Simulation summary

| Crystal | Space group | System | Theory | Remark | Result |
|---|---|---|---|---|---|
| CuCo₄Ru | #12 | +1.2% uniaxial strain along [100] | PBE | - | density of electronic states g(E) within roughly 0.2 eV on either side of the Fermi level 1.280 states/eV per atom; spin polarization around the Fermi energy -34.87 %; maximum local spin moment 1.550 Bohr magnetons; E(ε) − E(0) 1.490 meV atom⁻¹; uniaxial tensile stress (negative in compression) 3.384 GPa |
| ReMoS₄ | #187 | - | PBE | - | magnetic moment 0.08 μ_B/atom |
| CuPt-ordered GaInP₂ | #160 | -1.2% biaxial strain in the (10-10) plane | GFN1-xTB (tight binding) | - | lowest zone-center optical phonon frequency (negative if imaginary) 50.23 1/cm |
| Nb₄LiNa₃O₁₂ | #5 | +1.5% biaxial strain in the (001) plane, other dimensions held | HSE06@PBE | - | calculated smallest direct gap 5.792 eV |
| LiNaS₂ | #194 | +0.8% uniaxial strain along [1-100] | PET-OMAD-S (machine-learned potential) | - | E(ε) − E(0) 0.159 meV atom⁻¹; uniaxial tensile stress (negative in compression) 0.337 GPa |
| Sb₂GaP₃ | #44 | - | PBE+D3(BJ) | doubtful: it includes the strain energy of another functional's geometry | heat of formation 0.02 eV atom⁻¹ |
| InAl₂AsBi₂ | #8 | - | r2SCAN | - | cell volume per atom 30.5 Å³/atom |
| SiPb | #216 | - | SevenNet-l3i5 (machine-learned potential) | - | incompressibility 60 GPa |
| TaMnF₆ | #132 | - | r2SCAN | - | magnetic moment 0.50 μ_B/atom |
| dinickel germanide (Ni₂Ge) | #194 | at 6 GPa | PBEsol | - | density of electronic states g(E) within roughly 0.2 eV on either side of the Fermi level 0.578 states/eV per atom |
| InSc₄N₅ | #166 | +3% biaxial strain in the (0001) plane | PET-OMat-S (machine-learned potential) | - | E(ε) − E(0) 27.29 meV atom⁻¹; ⟨σ∥⟩ (tension positive) 11.86 GPa |
| hcp gold | #194 | +0.8% biaxial strain in the (11-20) plane | PET-OMat-S (machine-learned potential) | - | E(ε) − E(0) 0.443 meV atom⁻¹; ⟨σ∥⟩ (tension positive) 0.504 GPa |
| Sr2RuGeO6 | I4/m | on the lattice of Sr2RuSnO6 | PBEsol | - | avg. NN distance rNN 2.089 Å; avg. NN distance at the Ge site (6 neighbors) 1.979 Å |
| SnTaS₄ | #187 | - | r2SCAN+rVV10 | without LO-TO splitting | maximum zone-center phonon frequency (no LO-TO splitting) 392 1/cm |
| Rh₂PtRu₃ | #156 | -3% biaxial strain in the (0001) plane | PBE | doubtful: it includes the strain energy of another functional's geometry | E(ε) − E(0) 108.9 meV atom⁻¹ |
| Zn₃Mg₄O₇ | #160 | +0.5% biaxial strain in the (0001) plane | PET-OMat-S+D3(BJ) (machine-learned potential) | - | cell volume per atom 9.7 Å³/atom |